DFT results

According to r2SCAN+SOC, Ge<sub>2</sub>Hf<sub>6</sub>Ni in #189 (uniaxially strained by -0.5% along [0001]) has a volume of 18.9 Å³/atom.